Computed values

La3Ni3Ir (space group Cmcm), 193Ir Mössbauer spectrum | r²SCAN | quadrupole splitting (Ir) 5.50 mm/s | field gradient Vzz (Ir) 32.5 ×10²¹ V/m² | field gradient's asymmetry (Ir) 0.79
I41md NbAs(001) on Pca21 CoAsS(010) | r2SCAN+rVV10 | interface dipole -0.56 eV
FeIr$_{2}$ (space group No. 12) | r²SCAN | field gradient's asymmetry (Fe) 0.84
Co2Mn3O8 (space group Pmn21) | r²SCAN | Curie temperature 221 K | mean field temperature 334 K | magnon bandwidth 76 meV | spin wave stiffness 344 meV Å² | exchange stiffness 3.1 pJ/m